Calculated properties

1. diamond cubic Si in Fd-3m, Ag on Si's site, charge -1, spin 1, about C3v symmetry, nucleus: Si with 4 Si at 2.36 Å, 7.69 Å from the atom with the most spin, mean of 6 alike: PBEsol on HSE06 geometries (remark: the ground state is unsure; the isotropic part lacks core polarization) ²⁹Si a_iso -5.15 MHz, axial component b of the ²⁹Si hyperfine tensor (A∥ = a + 2b) -1.08 MHz